According to r2SCAN+U+rVV10, CrGe2F6 (space group No. 15) has a mn* at 7° to the bc-plane normal of 2.6 m_e and an effective mass of electrons at an angle of 7° to the crystallographic c axis of 17 m_e. At the DFT-r2SCAN level, CoBe5 (space group F-43m) shows an average volume per atom of 8.0 Å^3/atom. According to DFT-r2SCAN, YSc2S3 (space group Immm) has a 4d-projected electron count per Y site in the occupied bands of 2.3, a 3d-projected electron count per Sc site in the occupied bands of 2.0, a normalized first moment of the occupied Sc 3d projected density of states about EF of -3.46 eV, a 3p-projected electron count per S site in the occupied bands of 4.7 and a normalized first moment of the occupied S 3p projected density of states about EF of -5.62 eV. At the DFT-r2SCAN level, MnPd5Zn4 (space group No. 123) shows a mean Bader charge on manganese atoms of 0.80 e, a mean Bader charge on palladium atoms of -0.53 e and a mean Bader charge on zinc atoms of 0.46 e. According to r2SCAN+rVV10, CsSrAlSe3 (space group No. 63) has an Al–Se nearest-neighbor distance of 2.34 Å, a Sr–Se nearest-neighbor distance of 3.07 Å and a Cs–Se nearest-neighbor distance of 3.66 Å. According to r2SCAN+U, AcMn2O6 (space group No. 162) has a DOS at the Fermi level (SOC included) of 0.46 per eV per atom. At the r2SCAN+rVV10 level, C12H12N4O4Zn (space group No. 2) shows a 3d-projected electron count per Zn site in the occupied bands of 10, an occupied Zn 3d band centre relative to the VBM of -4.77 eV, a 2p-projected electron count per C site in the occupied bands of 2.8, an occupied C 2p band centre relative to the VBM of -4.94 eV, a 2p-projected electron count per O site in the occupied bands of 4.5 and an occupied O 2p band centre relative to the VBM of -3.88 eV. According to r2SCAN+rVV10, Li3At2Cl (space group No. 44) has a ΔE_hull of 37 meV/atom, a ρ of 4.46 g/cm3 and a spin-orbit-corrected formation energy per atom of -1.355 eV atom⁻¹. According to DFT-r2SCAN, NbPt12Zn3 (space group P4/mmm) has a reflectivity for light of wavelength 450 nm of 60 %, a reflectivity for light of wavelength 550 nm of 65 %, a reflectivity for light of wavelength 633 nm of 66 % and a reflectivity for light of wavelength 650 nm of 66 %. At the DFT-r2SCAN level, TmCuSb2 (space group No. 129) shows a real relative permittivity (n² − k²) at 633 nm of 5.5 and an imaginary part of the relative permittivity at 633 nm of 17. According to r2SCAN+U shifted to the HSE06 gap, CrOF (space group No. 14) has a direct absorption edge (α = 1 μm⁻¹) of 4.08 eV, a calculated absorption onset energy minus bandgap of 0.05 eV, a direct absorption edge (α = 10 μm⁻¹) of 4.66 eV, a direct optical absorption coefficient α at λ = 589 nm of 0.00 per μm and a maximum theoretical PV efficiency for a 0.5-micrometer-thick absorber (direct absorption only) of 0.0 %. At the DFT-r2SCAN level, HoCoSn (space group Pnma) shows a mean Bader charge on holmium atoms of 1.49 e, a mean Bader charge on cobalt atoms of -0.58 e and a mean Bader charge on tin atoms of -0.90 e.